Simulation summary

[SG4] Y₄SiGeS₂ (100) surface in No. 119, 14.1 Å film: DOS within ~0.2 eV of EF = 0.225 states/eV per atom
[N12] WMo in P4/nmm: DOS within ~0.2 eV of EF = 0.556 states/eV per atom
[HSE12] YGa₃Al₂ (101̄0) surface in No. 164, 15.7 Å film: DOS within ~0.2 eV of EF = 0.245 states/eV per atom
[HISS] ScTa4Fe5 in P4/mmm: DOS within ~0.2 eV of EF = 0.285 states/eV per atom, degree of spin polarisation around EF = 64.22 %, largest on-site spin moment = 2.112 μB
[optB86b-vdW] TaMoSi (001) surface in No. 62, 8.0 Å film: DOS within ~0.2 eV of EF = 0.737 states/eV per atom
[DFT-LDA] TiMoAl₄ (001) surface in No. 74, 12.1 Å film: DOS within ~0.2 eV of EF = 0.645 states/eV per atom, largest on-site spin moment = 0.000 μB
[vdW-DF-cx] CuInSn (101) surface in No. 131, 14.6 Å film (remark: doubtful): DOS within ~0.2 eV of EF = 0.378 states/eV per atom
[DFT (r2SCAN)] SrIrGe3 in I4mm: DOS within ~0.2 eV of EF = 0.332 states/eV per atom
[rMS-RPBEl] Sc5Se4S in I4/m, (110) surface, 12.0 Å film: DOS within ~0.2 eV of EF = 0.470 states/eV per atom
[optPBE-vdW] AgCuTl₂Cl₆ in No. 139: DOS within ~0.2 eV of EF = 0.198 states/eV per atom
[mBEEF] Y₂Pd₆B (0001) surface in No. 166, 9.3 Å film: DOS within ~0.2 eV of EF = 0.423 states/eV per atom
[r2SCAN+D3(BJ)-ATM] ZrTi2Se6 in C2/m: DOS within ~0.2 eV of EF = 0.121 states/eV per atom
[DFT (PBEsol)] Ba₃Mg₂ in No. 123: DOS within ~0.2 eV of EF = 1.102 states/eV per atom
[hybrid DFT (HSE06)] WMoPt4 in P4/mmm, (110) surface, 3.9 Å film: DOS within ~0.2 eV of EF = 0.702 states/eV per atom
[DFT (r2SCAN)] Mg₂PtSn (0001) surface in No. 194, 12.6 Å film (remark: doubtful): DOS within ~0.2 eV of EF = 0.295 states/eV per atom
[rev-vdW-DF2] La₂Ir (101̄0) surface in No. 164, 3.6 Å film: DOS within ~0.2 eV of EF = 1.831 states/eV per atom
[TM] Ge₂Te₃ in No. 166: DOS within ~0.2 eV of EF = 0.574 states/eV per atom
[r2SCAN+D3(BJ)-ATM] HfAg₄Zn₅ (110) surface in No. 123, 8.7 Å film (remark: doubtful): DOS within ~0.2 eV of EF = 0.452 states/eV per atom
[hybrid DFT (HSE06)] Nb₂Co, film, in (101) orientation,, about 10 Å thick, with Fe for the outermost Co: DOS within ~0.2 eV of EF = 0.746 states/eV per atom
[DFT (r2SCAN)] Y3NiIn5 in P-62m, (10-10) surface, 6.4 Å film (remark: doubtful): DOS within ~0.2 eV of EF = 0.841 states/eV per atom
[hybrid DFT (HSE06)] La₂Pd₂SiAs (112̄0) surface in No. 187, 4.3 Å film: DOS within ~0.2 eV of EF = 0.551 states/eV per atom
[hybrid DFT (HSE06)] CaPdNiP₂ (100) surface in No. 119, 6.0 Å film: DOS within ~0.2 eV of EF = 0.277 states/eV per atom
[hybrid DFT (HSE06)] MgYAu₄Zn₂ (112̄0) surface in No. 166, 4.5 Å film (remark: doubtful): DOS within ~0.2 eV of EF = 0.442 states/eV per atom
[HSE12s] Pd₃CuIn₂ (110) surface in No. 123, 6.9 Å film (remark: doubtful): DOS within ~0.2 eV of EF = 0.224 states/eV per atom
[SG4] Ba₆Mg₂In in No. 69: DOS within ~0.2 eV of EF = 1.000 states/eV per atom
[DFT (r2SCAN)] CaAuSb, film, in (101̄0) orientation,, about 8 Å thick, with Hg for the outermost Au: DOS within ~0.2 eV of EF = 0.583 states/eV per atom
[WC] Se in Pm-3m, (111) surface, 16.1 Å film (remark: doubtful): DOS within ~0.2 eV of EF = 0.556 states/eV per atom
[DFT (r2SCAN)] VRu, (110) film, about 13 Å thick, with Co for the outermost Ru: DOS within ~0.2 eV of EF = 1.003 states/eV per atom, degree of spin polarisation around EF = 23.01 %, largest on-site spin moment = 1.565 μB
[HSEsol] SrCu2AsSb in P4/nmm, (100) surface, 8.8 Å film (remark: doubtful): DOS within ~0.2 eV of EF = 0.385 states/eV per atom
[DFT (r2SCAN)] ErCu₂Si₂ in No. 139: DOS within ~0.2 eV of EF = 1.131 states/eV per atom, degree of spin polarisation around EF = -77.95 %, largest on-site spin moment = 2.621 μB
[DFT (PBEsol)] Hf₂MnIr (110) surface in No. 123, 9.0 Å film (remark: doubtful): DOS within ~0.2 eV of EF = 0.678 states/eV per atom
[DFT (r2SCAN)] Ti2Ta, (10-11) film, about 9 Å thick: DOS within ~0.2 eV of EF = 1.622 states/eV per atom